Simulation summary

Ti3Ru2 (P4/mmm), (101) surface, 11.9 Å film
functional: r²SCAN
γ_surf: 2.83 J/m2

AlTa2MoC3 (No. 8)
functional: PBEsol
V/N: 11.4 Å^3/atom

Cu3NiCo2(11-20) surface (No. 156), 6.2 Å thick film
functional: SevenNet-0 (machine-learned potential)
γ_surf: 1.80 J/m2

RhPtPd4 (C2/m)
functional: r²SCAN
shortest interatomic contact: 2.653 Å

Zr4O (No. 221), carbon-for-oxygen substitution, 1-in-7 replacement
functional: r²SCAN
near-Fermi-level density of states (DOS, window half-width ≈ 0.4 eV): 0.755 states/eV per atom

CuPdAu10 (C2/m)
functional: PBEsol
density: 18.14 g cm⁻³
mean nearest-neighbour (NN) distance of palladium for a coordination number of 12: 2.837 Å
mean nearest-neighbour (NN) distance of copper for a coordination number of 12: 2.824 Å

Mg3CaBa2 (No. 123), neutral vacancy on the barium sublattice, relative to the pure elements, supercell of 24 atoms
functional: PBEsol
defect formation enthalpy ΔHf: 1.60 eV

ZrTe2S (No. 11)
functional: LDA
ΔEf: -0.99 eV per atom

Ga4Rh5Fe(110) surface (No. 123), 6.3 Å thick film
functional: HSE06
magnetic moment: 0.45 μ_B/atom

PtIrZr2Si2(010) surface (No. 31), 13.1 Å thick film
functional: HSE06
computed energy gap: 0.00 eV

Ga2AlIn2P4As (No. 8)
functional: PBEsol+D3(BJ)
remark: doubtful: it includes the strain energy of another functional's geometry
alloy formation enthalpy from the Imm2 parent compounds In2Al3P4As and In2Ga3P4As: -1.026 meV per atom

InIr4La2As3 (No. 115), neutral helium interstitial, relative to the pure elements, supercell of 30 atoms
functional: r²SCAN
defect formation enthalpy ΔHf: 1.96 eV

InPdCa4(100) surface (No. 15), 8.5 Å thick film
functional: vdW-DF2
remark: doubtful: it includes the strain energy of another functional's geometry
γ_surf: 0.67 J/m2

Au4PdCa5(110) surface (No. 123), 10.0 Å thick film
functional: PBEsol
workfunction: 2.84 eV

ZnAlAsSe (R3m)
functional: PBEsol
wavenumber of the lowest-lying optical phonon at the Brillouin zone centre (negative if imaginary): 61.39 cm⁻¹
one-third of the trace of the high-frequency dielectric tensor: 8.456
n∞ (orientational average): 2.908

LuLiC2O6 (No. 148), mercury-for-lithium substitution, 1-in-4 replacement
functional: MGGAC
net magnetic moment of the simulation cell (spin only): 0.998 μ_B
highest spin magnetic moment among all atomic sites: 0.481 μ_B

LaNiIn (P31m), Co substituting for Ni (6-fold site), 1 in 9
functional: r2SCAN+rVV10
near-Fermi-level density of states (DOS, window half-width ≈ 0.4 eV): 0.735 states/eV per atom

GaHg2CsSe4(001) surface (No. 23), 4.6 Å thick film
functional: HISS
EA: 2.84 eV

Ni2CuAl (I-4m2), Au substituting for Ni (site 1 of 2), 1 in 16
functional: r²SCAN
near-Fermi-level density of states (DOS, window half-width ≈ 0.4 eV): 0.631 states/eV per atom

Sc3GeS2 (P-3m1), (11-20) surface, 5.6 Å film
functional: HSE12+SOC
computed energy gap: 0.00 eV

Al2In3PSb4 (No. 160), arsenic-for-antimony substitution (site 2 of 4), 1-in-16 replacement
functional: PBEsol
substitution energy: -0.33 eV

GaIn3Se3S, cadmium-for-gallium substitution (next to 1 In, 1 S and 2 Se) in a sheet, 1-in-4 replacement
functional: LDA
net magnetic moment of the simulation cell (spin only): 0.988 μ_B
highest spin magnetic moment among all atomic sites: 0.244 μ_B

Ir3Ga2Al (P4/mmm), (101) surface, 8.6 Å film
functional: r²SCAN
average distance from each atom to its closest neighbor: 2.506 Å
film thickness (nucleus to nucleus): 7.444 Å
shortest interatomic contact: 2.453 Å

NiRu2Nb (No. 123)
functional: optPBE-vdW
near-Fermi-level density of states (DOS, window half-width ≈ 0.4 eV): 0.853 states/eV per atom

MnPrGe (No. 129)
functional: HSE06
near-Fermi-level density of states (DOS, window half-width ≈ 0.2 eV): 0.528 states/eV per atom
spin polarization near EF: -30.27 %
highest spin magnetic moment among all atomic sites: 3.746 μ_B

Mo2Hg2O7 (No. 2), vanadium-for-molybdenum substitution (site 1 of 2), 1-in-8 replacement
functional: r²SCAN
computed width of the largest electronic gap close to EF: 2.093 eV
computed E_LUMO − E_HOMO: 0.000 eV

Ta3VPd4 (I4mm)
functional: r²SCAN
ΔEf: -0.31 eV per atom

Al3Ga2As2Sb3(11-20) surface (No. 160), 6.3 Å thick film
functional: PBEsol
γ_surf: 0.63 J/m2

KMgH9C2O10 (P-1), neutral O interstitial, 46-atom cell
functional: MVS
remark: doubtful: differences from other cells or methods may come from unequal k-meshes, smearings or other settings
highest spin magnetic moment among all atomic sites: 1.428 μ_B

GaCuTi4N2 (No. 187), neutral gallium-on-nitrogen antisite, 32-atom simulation cell
functional: r²SCAN
near-Fermi-level density of states (DOS, window half-width ≈ 0.4 eV): 0.555 states/eV per atom

ZrTiSi2Se2 (P4mm), neutral Zr vacancy, 48-atom cell, from the pure elements
functional: TM
remark: doubtful: it includes the strain energy of another functional's geometry
defect formation enthalpy ΔHf: 5.02 eV

TlNa4I5(001) surface (No. 71), 11.5 Å thick film
functional: HSEsol
EA: 1.99 eV